| formula | system | method | remark | result |
|---|---|---|---|---|
| aqueous etching of the B–O linkage of the cluster BF₂-OSi(OH)₃, modelling borosilicate glass, by HF in combination with H₃PO₄ | 3 further explicit waters, etchant at 1 mol/L, its parts already together, associative path | ωB97M-V/SMD//B3LYP-D4 | this method missed its lab check; no saddle was found, so a constrained structure stands in for it | electronic energy of TS3 (B-O bond cleavage) relative to the separated reactants -21.9 kJ mol⁻¹ |
| aqueous reaction Si(NH₂)₃-NH₂ + OH⁻ (Si–N scission, SiN_x cluster model) | 6 further explicit waters, etchant at 1 mol/L, associative path | ωB97M-V/SMD//B3LYP-D4 | this method missed its lab check | electronic energy at the third saddle point (breaking Si···N bond, transfer of H) with the separated reactants taken as zero -62.3 kJ mol⁻¹; electronic energy of the post-reaction complex with respect to the separated reactants -103.8 kJ mol⁻¹ |
| H₃PO₄-assisted hydrolysis of the Si–O bond in Si(OH)₃-OSn(OH)₃ (tin silicate cluster model) in aqueous solution | 3 further explicit waters, etchant at 1 mol/L, associative path | ωB97M-V/SMD//B3LYP-D4 | this method missed its lab check; includes the metal's uptake of water; the metal may hold too few waters; forms with a further bridge, which can be much lower, were left out | electronic energy ΔE of the third TS (transfer of H) measured from the isolated reactants -80.2 kJ mol⁻¹ |
| breaking of the Ga-Sb bond in a cluster model of GaSb, Ga(OH)₂(H₂O)-SbH₂, on reaction with H₃PO₄ in the aqueous phase | 3 further explicit waters, etchant at 1 mol/L, a path on which the metal first binds the new group | ωB97M-V/SMD//B3LYP-D4 | this method missed its lab check; the vibrations don't confirm a saddle; includes the metal's uptake of water; the metal may hold too few waters | electronic energy of TS3 (Ga-Sb bond cleavage) relative to the separated reactants -52.2 kJ mol⁻¹ |